r2SCAN run on monoclinic SrNiSi [P21/c] finished: ρ × λ (worst axis) = 51.3 ×10⁻¹⁶ Ω m²
r2SCAN run on CeRhAl4Si2 [P4/mmm] finished: ρ × λ (worst axis) = 41.9 ×10⁻¹⁶ Ω m²
r2SCAN run on CoNiRh [Imm2] finished: ρ × λ (worst axis) = 9.72 ×10⁻¹⁶ Ω m², current spin polarisation P = 35 %
r2SCAN run on hexagonal Nb2Mn3Ru [P63/mmc] finished: ρ × λ (worst axis) = 26.5 ×10⁻¹⁶ Ω m²
r2SCAN run on rhombohedral ScCuAu4Zn2 [R-3m] finished: ρ × λ (worst axis) = 22.8 ×10⁻¹⁶ Ω m²
r2SCAN run on tetragonal Y5Cu2Zn [I4/mcm] finished: ρ × λ (worst axis) = 21.9 ×10⁻¹⁶ Ω m², current spin polarisation P = 2 %
r2SCAN run on orthorhombic Zr3Rh2PdZnIn2 [Amm2] finished: ρ × λ (worst axis) = 36.4 ×10⁻¹⁶ Ω m²
r2SCAN run on HfP2 [Pnma] finished: ρ × λ (worst axis) = 108 ×10⁻¹⁶ Ω m²